Calculated properties

compound; symmetry; system; theory; result
CuGeO2; P4/nmm; lattice parameters set to SnGeO2 values; rVV10; "mean distance to the nearest neighbour 1.985 Å; mean distance from the Cu site to its 4 nearest neighbours 1.930 Å"
W3Se5S; -; freestanding sheet, under an in-plane biaxial strain of +0.5%; PBEsol; "mean distance to the nearest neighbour 2.471 Å; height between the outermost atoms 3.387 Å; shortest distance from S to its first shell of neighbours 2.398 Å; longest distance from S to its first shell of neighbours 2.398 Å"